CrIr3 [No. 187] by r2SCAN, with independent particles → optical constant k of the film at 193 nm 2.36, optical constant n of the film at a wavelength of 193 nm 1.05, thickness for OD 3 at 193 nm 47 nm
Cs2Mg2Te3 [C2/m], gap: HSE06, wavelength: 589, thickness: 500 by HSE06 (with r2SCAN's spin-orbit coupling added) → calculated energy gap including spin-orbit interaction 2.46 eV, calculated offset of the smallest direct gap above the band gap in the presence of spin-orbit interaction 0.06 eV